Relaxed structures from a DFT study of the etch step (*N)(*O)2Si(NH2) + H2O(g) → (*N)(*O)2Si(OH) + NH3(g) (H2O replacing NH2) on amorphous Si2N2O with 1.7 NH2, 3.4 OH and 3.4 NH per nm²

They can include metastable forms, forms that only their symmetry keeps from distorting, and reference structures, such as a clean host or a free molecule. Many lattices were held, and may come from another functional. Learned potentials proposed many of the starting structures, and made any amorphous part.

A slab (26 H, 38 N, 19 O and 35 Si atoms), relaxed in r2SCAN+rVV10 with the first 43 atoms held:
118
Lattice="10.922 0 0 0.0679 10.7905 0 0 0 25" pbc="T T F"
H 0.708 9.594 6
H 10.115 7.177 6.79
N 0.896 10.101 6.853
H 7.609 5.787 6.981
H 4.85 7.588 7.139
H 3.106 3.447 7.18
H 0.412 4.178 7.151
H 6.426 8.573 7.28
H 3.903 5.499 7.486
H 7.761 3.693 7.649
O 9.733 1.228 7.785
H 4.053 0.94 7.923
N 7.094 8.241 7.956
Si 10.594 10.637 7.956
N 2.712 3.195 8.079
Si 4.576 6.609 8.206
Si 7.427 6.565 8.23
Si 10.137 7.73 8.165
N 9.49 9.339 8.226
N 7.232 0.273 8.261
Si 1.631 9.395 8.302
H 3.095 9.39 8.338
N 7.762 3.069 8.437
Si 1.142 3.917 8.402
H 6.286 0.528 8.525
Si 8.35 1.501 8.583
N 0.922 7.84 8.628
Si 3.59 1.934 8.909
Si 7.85 9.495 8.861
N 6.018 6.035 9.082
N 8.939 6.819 9.06
N 0.775 10.541 9.269
N 3.588 7.161 9.469
O 0.424 2.97 9.571
N 1.164 5.246 9.554
Si 1.85 6.815 9.665
O 4.874 2.335 9.835
O 2.588 1.441 10.069
Si 8.107 3.356 10.133
N 8.503 1.684 10.305
N 9.365 4.446 10.44
Si 9.002 6.091 10.548
Si 0.161 4.258 10.594
Si 1.455 0.442 10.61
N 7.66 9.654 10.612
Si 6.162 5.467 10.729
N 6.689 3.83 10.954
Si 3.833 7.177 11.189
Si 7.773 0.535 11.255
Si 5.57 2.566 11.285
O 10.333 6.609 11.293
N 2.101 7.255 11.346
O 2.447 10.035 11.272
N 7.524 6.31 11.394
O 4.795 5.891 11.499
N 0.426 1.039 11.886
N 6.269 1.106 11.953
O 4.391 8.373 12.142
Si 1.802 8.779 12.066
N 0.131 9.104 12.078
O 4.605 3.367 12.297
N 0.408 4.014 12.324
Si 7.963 9.209 12.321
N 8.802 10.726 12.538
Si 10.423 7.636 12.557
Si 10.47 10.612 12.692
Si 0.821 2.411 12.874
Si 7.993 6.415 13.039
N 8.824 7.913 12.988
N 2.448 2.229 13.304
Si 5.928 0.191 13.441
N 6.636 9.344 13.414
Si 3.667 3.378 13.585
Si 10.741 5.063 13.713
N 0.363 6.729 13.698
N 2.308 8.673 13.715
Si 3.981 8.981 13.659
N 4.318 10.688 13.746
N 8.97 5.151 13.777
O 3.166 4.826 14.087
O 10.897 2.148 14.273
N 6.862 6.471 14.3
O 10.739 10.471 14.314
Si 3.24 1.127 14.395
O 6.614 1.056 14.662
Si 6.43 8.124 14.713
Si 1.374 7.664 14.771
N 4.354 2.435 14.869
O 6.748 3.775 15.039
Si 7.714 5.093 15.014
N 4.762 8.212 14.956
N 0.607 4.565 15.153
Si 0.324 0.886 15.266
Si 5.987 2.369 15.391
H 4.233 7.448 15.376
N 2.026 0.667 15.488
Si 2.244 5.007 15.458
H 10.884 9.182 15.455
H 0.325 3.685 15.556
N 2.348 6.672 15.78
O 0.477 8.47 15.872
H 8.135 8.913 15.947
O 7.241 8.575 16.061
H 2.24 0.004 16.226
H 3.32 3.348 16.403
N 8.386 5.283 16.577
H 9.136 5.965 16.628
O 10.541 0.893 16.684
O 2.834 4.138 16.698
H 2.21 6.916 16.756
H 9.907 1.602 17.021
N 6.197 2.088 17.077
H 8.959 3.566 17.241
H 7.744 5.453 17.343
H 6.041 1.132 17.375
H 8.012 2.373 17.461
O 8.942 2.658 17.608
H 5.74 2.716 17.728

A slab (26 H, 38 N, 19 O and 35 Si atoms), relaxed in r2SCAN+rVV10 with the first 43 atoms held:
118
Lattice="10.922 0 0 0.0679 10.7905 0 0 0 25" pbc="T T F"
H 0.708 9.594 6
H 10.115 7.177 6.79
N 0.896 10.101 6.853
H 7.609 5.787 6.981
H 4.85 7.588 7.139
H 3.106 3.447 7.18
H 0.412 4.178 7.151
H 6.426 8.573 7.28
H 3.903 5.499 7.486
H 7.761 3.693 7.649
O 9.733 1.228 7.785
H 4.053 0.94 7.923
N 7.094 8.241 7.956
Si 10.594 10.637 7.956
N 2.712 3.195 8.079
Si 4.576 6.609 8.206
Si 7.427 6.565 8.23
Si 10.137 7.73 8.165
N 9.49 9.339 8.226
N 7.232 0.273 8.261
Si 1.631 9.395 8.302
H 3.095 9.39 8.338
N 7.762 3.069 8.437
Si 1.142 3.917 8.402
H 6.286 0.528 8.525
Si 8.35 1.501 8.583
N 0.922 7.84 8.628
Si 3.59 1.934 8.909
Si 7.85 9.495 8.861
N 6.018 6.035 9.082
N 8.939 6.819 9.06
N 0.775 10.541 9.269
N 3.588 7.161 9.469
O 0.424 2.97 9.571
N 1.164 5.246 9.554
Si 1.85 6.815 9.665
O 4.874 2.335 9.835
O 2.588 1.441 10.069
Si 8.107 3.356 10.133
N 8.503 1.684 10.305
N 9.365 4.446 10.44
Si 9.002 6.091 10.548
Si 0.161 4.258 10.594
Si 1.458 0.439 10.608
N 7.658 9.659 10.613
Si 6.163 5.468 10.73
N 6.688 3.83 10.955
Si 3.83 7.177 11.191
Si 7.767 0.54 11.261
Si 5.565 2.569 11.29
O 10.33 6.618 11.291
N 2.099 7.257 11.347
O 2.447 10.033 11.273
N 7.525 6.315 11.389
O 4.797 5.894 11.5
N 0.427 1.039 11.882
N 6.264 1.109 11.973
Si 1.803 8.779 12.072
N 0.132 9.109 12.09
O 4.38 8.369 12.155
O 4.585 3.372 12.283
N 0.42 4.02 12.317
Si 7.959 9.208 12.319
N 8.796 10.727 12.544
Si 10.425 7.637 12.561
Si 10.465 10.618 12.687
Si 0.83 2.418 12.86
Si 8.009 6.414 13.029
N 8.826 7.919 12.996
N 2.448 2.225 13.313
N 6.624 9.324 13.405
Si 5.908 0.17 13.45
Si 3.669 3.373 13.588
Si 10.747 5.066 13.712
N 0.371 6.727 13.694
N 2.298 8.675 13.725
Si 3.968 8.979 13.671
N 8.985 5.158 13.76
N 4.295 10.682 13.754
O 3.181 4.822 14.104
O 10.88 2.157 14.244
N 6.854 6.445 14.272
O 10.724 10.49 14.322
Si 3.237 1.134 14.429
O 6.586 0.978 14.714
O 6.813 3.667 14.684
Si 6.429 8.091 14.691
Si 1.365 7.662 14.779
N 4.371 2.427 14.862
Si 7.664 5.033 14.94
N 4.766 8.206 14.964
N 0.617 4.557 15.147
Si 0.333 0.912 15.241
Si 6.021 2.383 15.307
H 4.235 7.447 15.391
H 10.895 9.2 15.414
N 2.002 0.739 15.537
H 0.348 3.667 15.537
Si 2.25 5.006 15.468
N 2.34 6.675 15.787
O 0.445 8.473 15.858
H 8.211 8.648 15.918
O 7.267 8.502 16.042
H 2.339 0.244 16.366
H 3.34 3.371 16.485
H 9.515 0.921 16.63
N 7.969 5.148 16.613
O 10.472 1.022 16.655
O 2.825 4.157 16.725
H 4.782 9.799 16.72
H 2.205 6.915 16.764
O 6.279 2.356 16.921
H 8.65 4.516 17.018
H 8.129 6.083 16.968
H 6.461 3.221 17.31
N 4.345 10.531 17.278
H 4.995 0.436 17.468
H 4.122 10.109 18.174

A slab (23 H, 37 N, 19 O and 35 Si atoms), relaxed in r2SCAN+rVV10 with the first 43 atoms held:
114
Lattice="10.922 0 0 0.0679 10.7905 0 0 0 25" pbc="T T F"
H 0.708 9.594 6
H 10.115 7.177 6.79
N 0.896 10.101 6.853
H 7.609 5.787 6.981
H 4.85 7.588 7.139
H 3.106 3.447 7.18
H 0.412 4.178 7.151
H 6.426 8.573 7.28
H 3.903 5.499 7.486
H 7.761 3.693 7.649
O 9.733 1.228 7.785
H 4.053 0.94 7.923
N 7.094 8.241 7.956
Si 10.594 10.637 7.956
N 2.712 3.195 8.079
Si 4.576 6.609 8.206
Si 7.427 6.565 8.23
Si 10.137 7.73 8.165
N 9.49 9.339 8.226
N 7.232 0.273 8.261
Si 1.631 9.395 8.302
H 3.095 9.39 8.338
N 7.762 3.069 8.437
Si 1.142 3.917 8.402
H 6.286 0.528 8.525
Si 8.35 1.501 8.583
N 0.922 7.84 8.628
Si 3.59 1.934 8.909
Si 7.85 9.495 8.861
N 6.018 6.035 9.082
N 8.939 6.819 9.06
N 0.775 10.541 9.269
N 3.588 7.161 9.469
O 0.424 2.97 9.571
N 1.164 5.246 9.554
Si 1.85 6.815 9.665
O 4.874 2.335 9.835
O 2.588 1.441 10.069
Si 8.107 3.356 10.133
N 8.503 1.684 10.305
N 9.365 4.446 10.44
Si 9.002 6.091 10.548
Si 0.161 4.258 10.594
Si 1.457 0.441 10.607
N 7.652 9.656 10.614
Si 6.161 5.464 10.728
N 6.686 3.827 10.955
Si 3.835 7.178 11.189
Si 7.765 0.536 11.253
Si 5.568 2.562 11.29
O 10.338 6.605 11.29
N 2.104 7.257 11.348
O 2.451 10.037 11.271
N 7.522 6.309 11.384
O 4.794 5.888 11.498
N 0.428 1.041 11.882
N 6.265 1.105 11.964
O 4.394 8.376 12.141
Si 1.805 8.781 12.066
N 0.134 9.107 12.066
O 4.602 3.356 12.307
N 0.418 4.017 12.323
Si 7.957 9.215 12.329
Si 10.421 7.641 12.549
N 8.798 10.732 12.535
Si 10.464 10.611 12.674
Si 0.825 2.414 12.867
Si 7.995 6.417 13.026
N 8.822 7.915 12.969
N 2.445 2.225 13.322
N 6.638 9.346 13.436
Si 5.929 0.191 13.461
Si 3.665 3.376 13.595
Si 10.744 5.075 13.705
N 0.363 6.743 13.699
N 2.309 8.683 13.717
Si 3.988 8.981 13.661
N 8.982 5.158 13.751
N 4.313 10.692 13.76
O 3.162 4.825 14.091
O 10.899 2.143 14.267
N 6.858 6.447 14.277
O 10.726 10.461 14.3
Si 3.237 1.127 14.415
O 6.609 1.057 14.682
Si 6.448 8.1 14.716
Si 1.374 7.675 14.773
N 4.341 2.436 14.895
O 6.754 3.748 14.908
N 4.775 8.212 14.949
Si 7.713 5.063 14.976
Si 0.326 0.866 15.23
N 0.599 4.574 15.153
Si 5.985 2.385 15.375
H 4.245 7.469 15.401
N 2.011 0.679 15.52
H 0.327 3.68 15.533
Si 2.239 5.015 15.459
H 10.775 9.088 15.51
N 2.349 6.68 15.779
O 0.493 8.472 15.897
O 7.362 8.502 16.009
H 2.283 10.762 16.22
H 3.311 3.353 16.384
H 7.75 7.749 16.474
N 8.29 5.296 16.557
H 9.554 0.756 16.671
O 10.499 0.939 16.66
O 2.825 4.138 16.696
H 9.267 5.543 16.663
H 2.208 6.921 16.756
O 6.182 2.198 16.984
H 8.003 4.664 17.292
H 5.624 2.717 17.568

A slab (23 H, 37 N, 19 O and 35 Si atoms), relaxed in r2SCAN+rVV10 with the first 43 atoms held:
114
Lattice="10.922 0 0 0.0679 10.7905 0 0 0 25" pbc="T T F"
H 0.708 9.594 6
H 10.115 7.177 6.79
N 0.896 10.101 6.853
H 7.609 5.787 6.981
H 4.85 7.588 7.139
H 3.106 3.447 7.18
H 0.412 4.178 7.151
H 6.426 8.573 7.28
H 3.903 5.499 7.486
H 7.761 3.693 7.649
O 9.733 1.228 7.785
H 4.053 0.94 7.923
N 7.094 8.241 7.956
Si 10.594 10.637 7.956
N 2.712 3.195 8.079
Si 4.576 6.609 8.206
Si 7.427 6.565 8.23
Si 10.137 7.73 8.165
N 9.49 9.339 8.226
N 7.232 0.273 8.261
Si 1.631 9.395 8.302
H 3.095 9.39 8.338
N 7.762 3.069 8.437
Si 1.142 3.917 8.402
H 6.286 0.528 8.525
Si 8.35 1.501 8.583
N 0.922 7.84 8.628
Si 3.59 1.934 8.909
Si 7.85 9.495 8.861
N 6.018 6.035 9.082
N 8.939 6.819 9.06
N 0.775 10.541 9.269
N 3.588 7.161 9.469
O 0.424 2.97 9.571
N 1.164 5.246 9.554
Si 1.85 6.815 9.665
O 4.874 2.335 9.835
O 2.588 1.441 10.069
Si 8.107 3.356 10.133
N 8.503 1.684 10.305
N 9.365 4.446 10.44
Si 9.002 6.091 10.548
Si 0.161 4.258 10.594
Si 1.458 0.439 10.608
N 7.656 9.659 10.612
Si 6.163 5.467 10.73
N 6.687 3.83 10.955
Si 3.832 7.175 11.19
Si 7.764 0.54 11.259
Si 5.565 2.568 11.291
O 10.331 6.616 11.292
N 2.1 7.256 11.347
O 2.448 10.034 11.272
N 7.525 6.316 11.387
O 4.796 5.89 11.498
N 0.429 1.04 11.885
N 6.264 1.109 11.972
Si 1.806 8.779 12.071
N 0.134 9.108 12.086
O 4.385 8.368 12.15
O 4.582 3.366 12.285
N 0.417 4.02 12.32
Si 7.957 9.209 12.318
N 8.796 10.728 12.54
Si 10.425 7.638 12.56
Si 10.464 10.616 12.681
Si 0.829 2.42 12.862
Si 8.004 6.417 13.028
N 8.826 7.92 12.992
N 2.445 2.227 13.323
N 6.627 9.327 13.408
Si 5.916 0.173 13.455
Si 3.673 3.373 13.594
Si 10.741 5.07 13.716
N 0.369 6.732 13.698
N 2.304 8.674 13.722
Si 3.978 8.972 13.669
N 8.981 5.162 13.761
N 4.301 10.679 13.751
O 3.18 4.819 14.107
O 10.89 2.153 14.255
N 6.844 6.448 14.263
O 10.715 10.484 14.318
Si 3.245 1.129 14.412
O 6.592 0.986 14.712
O 6.809 3.672 14.674
Si 6.43 8.096 14.699
Si 1.373 7.66 14.778
N 4.372 2.42 14.865
Si 7.654 5.04 14.94
N 4.769 8.209 14.966
N 0.612 4.559 15.148
Si 0.334 0.898 15.234
Si 6.027 2.388 15.315
H 4.24 7.458 15.407
H 10.894 9.19 15.415
N 2.014 0.697 15.522
H 0.338 3.674 15.544
Si 2.246 5.002 15.47
N 2.343 6.671 15.786
O 0.474 8.488 15.863
H 8.232 8.669 15.884
O 7.299 8.487 16.034
H 2.228 0.039 16.266
H 3.373 3.389 16.482
N 7.947 5.181 16.611
H 9.554 0.894 16.681
O 10.511 0.992 16.667
O 2.811 4.142 16.722
H 2.22 6.914 16.764
O 6.28 2.388 16.922
H 8.654 4.596 17.037
H 8.04 6.13 16.956
H 6.487 3.255 17.294

A slab (23 H, 37 N, 19 O and 35 Si atoms), relaxed in r2SCAN+rVV10 with the first 43 atoms held:
114
Lattice="10.922 0 0 0.0679 10.7905 0 0 0 25" pbc="T T F"
H 0.708 9.594 6
H 10.115 7.177 6.79
N 0.896 10.101 6.853
H 7.609 5.787 6.981
H 4.85 7.588 7.139
H 3.106 3.447 7.18
H 0.412 4.178 7.151
H 6.426 8.573 7.28
H 3.903 5.499 7.486
H 7.761 3.693 7.649
O 9.733 1.228 7.785
H 4.053 0.94 7.923
N 7.094 8.241 7.956
Si 10.594 10.637 7.956
N 2.712 3.195 8.079
Si 4.576 6.609 8.206
Si 7.427 6.565 8.23
Si 10.137 7.73 8.165
N 9.49 9.339 8.226
N 7.232 0.273 8.261
Si 1.631 9.395 8.302
H 3.095 9.39 8.338
N 7.762 3.069 8.437
Si 1.142 3.917 8.402
H 6.286 0.528 8.525
Si 8.35 1.501 8.583
N 0.922 7.84 8.628
Si 3.59 1.934 8.909
Si 7.85 9.495 8.861
N 6.018 6.035 9.082
N 8.939 6.819 9.06
N 0.775 10.541 9.269
N 3.588 7.161 9.469
O 0.424 2.97 9.571
N 1.164 5.246 9.554
Si 1.85 6.815 9.665
O 4.874 2.335 9.835
O 2.588 1.441 10.069
Si 8.107 3.356 10.133
N 8.503 1.684 10.305
N 9.365 4.446 10.44
Si 9.002 6.091 10.548
Si 0.161 4.258 10.594
Si 1.458 0.439 10.608
N 7.655 9.657 10.61
Si 6.164 5.467 10.73
N 6.687 3.829 10.955
Si 3.832 7.174 11.19
Si 7.764 0.539 11.257
Si 5.566 2.567 11.29
O 10.331 6.617 11.29
N 2.1 7.257 11.347
O 2.449 10.033 11.272
N 7.525 6.315 11.388
O 4.796 5.889 11.497
N 0.431 1.04 11.887
N 6.263 1.108 11.97
Si 1.807 8.779 12.072
N 0.136 9.109 12.092
O 4.386 8.367 12.15
O 4.585 3.366 12.287
N 0.419 4.021 12.319
Si 7.957 9.207 12.316
N 8.795 10.726 12.537
Si 10.425 7.638 12.56
Si 10.462 10.617 12.684
Si 0.831 2.421 12.863
Si 8.006 6.415 13.029
N 8.826 7.92 12.992
N 2.447 2.228 13.326
N 6.627 9.325 13.406
Si 5.918 0.17 13.452
Si 3.676 3.373 13.597
Si 10.742 5.069 13.716
N 0.37 6.73 13.698
N 2.307 8.672 13.723
Si 3.981 8.97 13.67
N 8.982 5.16 13.761
N 4.303 10.678 13.752
O 3.184 4.82 14.11
O 10.892 2.158 14.255
N 6.85 6.448 14.267
O 10.701 10.49 14.324
Si 3.246 1.127 14.412
O 6.599 0.984 14.707
O 6.81 3.67 14.684
Si 6.434 8.096 14.7
Si 1.374 7.66 14.777
N 4.374 2.418 14.867
Si 7.657 5.039 14.943
N 4.772 8.209 14.967
N 0.615 4.56 15.148
Si 0.331 0.903 15.235
Si 6.031 2.381 15.316
H 4.244 7.457 15.41
H 10.896 9.194 15.402
N 2.012 0.689 15.517
Si 2.248 5.004 15.472
H 0.336 3.681 15.553
N 2.342 6.672 15.789
O 0.472 8.493 15.856
H 8.245 8.641 15.884
O 7.305 8.494 16.031
H 2.217 0.005 16.239
H 3.368 3.388 16.484
N 7.954 5.175 16.612
H 9.557 0.894 16.686
O 10.513 1.007 16.669
O 2.813 4.146 16.726
H 2.216 6.915 16.766
O 6.289 2.36 16.923
H 8.603 4.533 17.049
H 8.11 6.112 16.964
H 6.436 3.227 17.32
